When a surface Zn atom (bonded to 3 O, and to N of the adsorbate; 0.1 Å above the adsorbate-free surface's top heavy atom; one of 2 alike) beside the adsorbed product of the step Sn(NMe2)4 → Sn(NMe2)3* + NMe2* on clean wurtzite ZnO(10-10) (coverage 0.75 × 10¹⁴ cm⁻²) is calculated with HSE06 ΔSCF on r2SCAN+rVV10 geometries (remark: its lab check passed, but had no case like this; the product may have lower forms), the core-level Zn 2p3/2 binding-energy shift (relative to the substrate's own line) is -0.08 eV.